Computed values

r2SCAN+D4 gives Ba4Cu3Ge20 in Pm-3n a formation enthalpy of -0.32 eV atom⁻¹.

LDA predicts that full-Heusler HfNi2Sn in #225 has a formation enthalpy of -0.55 eV atom⁻¹.